An O atom (bonded to 3 In and 1 Zn; 3.40 Å from the defect) at interstitial H (charge -1; as a hydroxyl; nearest metals Ga at 2.4 Å, Zn at 2.5 Å, Zn at 2.9 Å, Zn at 2.9 Å and Ga at 3.1 Å) in non-crystalline InGaZnO4 formed by cooling at 3 kelvin per picosecond was studied in LAK on r²SCAN geometries (remark: such values missed their lab check; a learned potential made the glass; metals trap two of the electrons, and in HSE06 such forms are almost never as stable as charge +1), where its ¹⁷O NMR quadrupolar coupling parameter C_Q equals 2.51 MHz.